Simulation summary

crystal; symmetry; case; theory; remark; substitution energy [eV]
trigonal Al3FeLa3Si2; P31m, no. 157; arsenic-on-silicon substitution, substitution level 1/6; HSE06 hybrid DFT; doubtful: it includes the strain energy of another functional's geometry; -1.5
triclinic MnCs3O3; P1, no. 1; strontium-on-cesium substitution (5-fold site), substitution level 1/12; DFT (PBEsol); doubtful: it includes the strain energy of another functional's geometry; -0.7
rhombohedral WTaS2Se2; R3m, no. 160; bromine-on-selenium substitution (next to 3 W), substitution level 1/8; HSE06+D3(BJ); -; 0.7
rhombohedral TeO3 (tellurium(VI) oxide); R-3c, no. 167; zirconium-on-tellurium substitution, substitution level 1/8; r2SCAN meta-GGA; -; -3.9
AgNCO; P21/m; W substituting for Ag, 1 in 8; rVV10; -; 4.2
stannite HgCu2GeS4; I-42m, no. 121; tellurium-on-germanium substitution, substitution level 1/4; mBEEF; doubtful: it includes the strain energy of another functional's geometry; 2.4
tetragonal Zn3Cu4; I4/mmm, no. 139; magnesium-on-zinc substitution (next to 6 Cu and 8 Zn), substitution level 1/15; DFT (PBEsol); -; 0.0
Hf3S2Te4; P3m1; I substituting for Te (site 1 of 4), 1 in 16; rVV10; -; -0.6
cubic perovskite BaMoO3; Pm-3m; Br substituting for O, 1 in 24; r2SCAN meta-GGA; doubtful: the cell's symmetry or starting geometry may have kept it from a lower structure; 6.3
vysotskite (palladium monosulfide); P4_2/m, no. 84; cadmium-on-palladium substitution (site 2 of 3), substitution level 1/16; rev-vdW-DF2; doubtful: it includes the strain energy of another functional's geometry; 0.2
orthorhombic BiAg2O3; Pnn2, no. 34; mercury-on-silver substitution (3-fold site), substitution level 1/8; PBEsol+D3(BJ); doubtful: it includes the strain energy of another functional's geometry; 0.0
rhombohedral MoY6O12; R-3, no. 148; titanium-on-yttrium substitution, substitution level 1/12; WC; doubtful: it includes the strain energy of another functional's geometry; 1.5
rhombohedral BiInO3 (bismuth indate); R3c, no. 161; thallium-on-indium substitution, substitution level 1/8; r2SCAN+SOC; doubtful: it includes the strain energy of another functional's geometry; 2.8
cubic CuBa2PoO6; Fm-3m, no. 225; phosphorus-on-polonium substitution, substitution level 1/4; r2SCAN meta-GGA; -; -2.8
rhombohedral Al5Cu2; R-3m, no. 166; indium-on-aluminum substitution (next to 12 Al), substitution level 1/35; HSE06 hybrid DFT; -; 0.8
L12 Fe3Ga; Pm-3m; W substituting for Fe, 1 in 24; DFT (PBEsol); -; 1.0
FePd2Ni7; P2/m; Cu substituting for Pd, 1 in 6; MACE-MPA-0 (machine-learned potential); -; -0.1
orthorhombic GeSi11; C222, no. 21; arsenic-on-germanium substitution, substitution level 1/4; r2SCAN+rVV10; doubtful: it includes the strain energy of another functional's geometry; 0.4
monoclinic Sn2SrCs2S4; C2/m, no. 12; thallium-on-tin substitution, substitution level 1/6; r2SCAN meta-GGA; -; 0.4
trigonal TiSc2B6; P-31m, no. 162; hafnium-on-scandium substitution, substitution level 1/12; r2SCAN meta-GGA; -; -0.6
TaCoSi; F-43m; Hf substituting for Ta, 1 in 8; r2SCAN meta-GGA; -; 0.4
trigonal CV2; P-3m1, no. 164; oxygen-on-carbon substitution, substitution level 1/9; r2SCAN+rVV10; -; -2.6
cubic RhZrMg2; F-43m, no. 216; tin-on-magnesium substitution (next to 4 Mg and 4 Zr), substitution level 1/16; vdW-DF2; doubtful: it includes the strain energy of another functional's geometry; -0.1
cubic Li3Mg; Pm-3m, no. 221; mercury-on-lithium substitution, substitution level 1/24; DFT-LDA; doubtful; -1.2
tetragonal AgCo2S4; I4_1/amd, no. 141; bismuth-on-silver substitution, substitution level 1/4; AM05; doubtful: it includes the strain energy of another functional's geometry; 0.6
FeRhPdZn; F-43m; Mn substituting for Fe, 1 in 8; r2SCAN meta-GGA; -; -0.8
orthorhombic SnGeSi6; Amm2, no. 38; indium-on-germanium substitution, substitution level 1/4; r2SCAN meta-GGA; doubtful; 0.7
tetragonal Bi2Ca4Sb; I-42d, no. 122; cadmium-on-bismuth substitution, substitution level 1/8; DFT-LDA; doubtful: it includes the strain energy of another functional's geometry; 0.8
IrSn2; Fm-3m; In substituting for Sn, 1 in 16; PET-OMAD-S (machine-learned potential); -; 0.2
Bi2S2Se; -; arsenic-on-selenium substitution in a sheet, substitution level 1/7; rMS-RPBEl; doubtful: it includes the strain energy of another functional's geometry; 1.7
orthorhombic Al2Ag3Au8; Cmmm, no. 65; silicon-on-aluminum substitution, substitution level 1/4; DFT (PBEsol); -; 0.9
orthorhombic ScNbO4 (scandium orthoniobate); Pnc2, no. 30; germanium-on-niobium substitution, substitution level 1/8; SCAN+rVV10; doubtful: it includes the strain energy of another functional's geometry; 6.7